Calculated properties

## SrNi<sub>2</sub>Ge<sub>2</sub>(100) (I4/mmm), 6.2 Å film
vdW-DF-C09 results
electronic density of states near the Fermi level (within about 0.2 eV): 0.545 states/eV per atom

## NbSeTe (P63mc), sheet, 1 layer
PBE results
electronic density of states near the Fermi level (within about 0.2 eV): 1.026 states/eV per atom

## Ti<sub>2</sub>AgCu (P4mm)
EAM (force field) results
remark: doubtful: it relaxed to a cell whose proportions differ from the given one's by over 8%
bulk modulus B<sub>0</sub>: 97 GPa

## cubic perovskite rubidium manganese fluoride
PBE results
remark: not the ground state
lattice parameter a: 4.299 angstrom
crystal density: 4.125 g/cc
mean NN distance: 2.328 angstrom
mean separation ⟨d⟩ between rubidium and its 12 closest neighbors: 3.040 angstrom
experiment: a = 4.23 Å (295 K, approximate value), density = 4.356 g/cm³ (single crystal)

## Pt<sub>7</sub>PdGeSi<sub>7</sub> (Pm), neutral vacant silicon site (site 4 of 5), 32-atom cell, from the pure elements
PBEsol results
formation energy: 1.19 eV

## LiC (Immm), carbon-site nitrogen, 1 in 16
r2SCAN results
lattice parameter a: 3.566 angstrom
b-axis lattice constant: 4.796 angstrom
lattice parameter c: 5.350 angstrom
mean distance between the dopant and the closest atom: 1.224 angstrom
atomic volume change ΔΩ/Ω<sub>0</sub>: -1.531 %

## AgCu<sub>2</sub>Al<sub>3</sub>(110) (P2/m), 9.5 Å film
r2SCAN results
electronic density of states near the Fermi level (within about 0.2 eV): 0.228 states/eV per atom

## zinc-blende GaP (F-43m), neutral P vacancy, 32-atom cell, P-rich
r2SCAN results
remark: doubtful: it includes the strain energy of another functional's geometry
formation energy: 4.20 eV

## NaCl-type calcium telluride, tellurium-site bromine, 1 in 16
revPBE+D3(BJ) results
substitution energy E<sub>sub</sub>: 0.19 eV

## TiRh(11-20) (R-3m), 5.9 Å film
AM05 results
surface energy per unit area: 2.09 J m⁻²

## Ta<sub>2</sub>Nb<sub>4</sub>C<sub>3</sub> (Cm), neutral vacant niobium site (site 4 of 4), 27-atom cell, from the pure elements
MACE-MPA-0 (machine-learned potential) results
formation energy: 4.33 eV

## Cd5HgS3Te3 (P3m1), Sb substituting for Te (site 2 of 3), 1 in 9
r2SCAN results
remark: doubtful: the moment doesn't fit the electron count, so bands are partly filled on this k-mesh
net magnetic moment of the simulation cell (spin only): 0.556 μ_B
maximum atom-resolved spin moment: 0.116 μ_B

## Pb<sub>4</sub>SnSe<sub>5</sub> (C2/m), lead-site indium (site 1 of 2), 1 in 12
PBEsol results
lattice parameter a: 7.428 angstrom
b-axis lattice constant: 4.266 angstrom
lattice parameter c: 17.63 angstrom
average nearest-neighbor distance at the 6-coordinate dopant site: 2.926 angstrom
atomic volume change ΔΩ/Ω<sub>0</sub>: -0.939 %

## rock-salt NaBr (Fm-3m), (001) surface, 5.9 Å film
PBE+D3 results
remark: doubtful: it includes the strain energy of another functional's geometry
surface energy per unit area: 0.26 J m⁻²
experiment: surface energy = 0.178 J/m² ((001) face, extrapolated to 0 K, cleavage or contact angle)

## rock-salt lead selenide(001) (Fm-3m), 6.2 Å film
PBEsol results
surface energy per unit area: 0.19 J m⁻²

## CdHgTe2 (R3m), Li substituting for Hg, 1 in 7
LDA results
remark: doubtful
substitution energy E<sub>sub</sub>: -0.87 eV

## ordered Mg<sub>0.125</sub>Zn<sub>0.875</sub>O (P3m1), oxygen-site phosphorus (site 7 of 8), 1 in 24
r2SCAN results
net magnetic moment of the simulation cell (spin only): 1 μ_B
maximum atom-resolved spin moment: 0.270 μ_B

## WGe2 (I4/mmm)
PBE results
E<sub>form</sub>: 0.06 eV per atom

## Ga<sub>3</sub>PAsSb(11-20) (P3m1), 8.2 Å film
PET-MAD-S 1.6+D3(BJ) (machine-learned potential) results
surface energy per unit area: 0.73 J m⁻²

## ordered Sc<sub>0.75</sub>Al<sub>0.125</sub>In<sub>0.125</sub>N (Pm)
B3LYP results
remark: doubtful: it includes the strain energy of another functional's geometry
enthalpy of mixing ΔH<sub>mix</sub> from the P21/m end members Sc<sub>3</sub>InN<sub>4</sub> and Sc<sub>3</sub>AlN<sub>4</sub>: 16.88 meV per atom

## zinc-blende aluminum arsenide(110) (F-43m), 10.1 Å film
HSE06 results
calculated band gap: 1.46 eV
experiment: bulk AlAs (F-43m): band gap = 2.16 eV (approximate)

## InGa<sub>2</sub>PAs<sub>2</sub>(11-20) (P3m1), 6.2 Å film
PBE results
ionization potential (IP): 5.10 eV

## ZrSnHf2Si4O16 (Immm), neutral O vacancy (site 2 of 5), 24-atom cell, from the pure elements
PBE results
formation energy: 5.70 eV

## α-cristobalite SiO2 (P41212), (001) surface, 7.0 Å film
PBE+D3 results
remark: doubtful: it includes the strain energy of another functional's geometry
surface energy per unit area: 1.95 J m⁻²
experiment: SiO2 (amorphous): mean surface energy = 0.27 J/m² (surface enthalpy)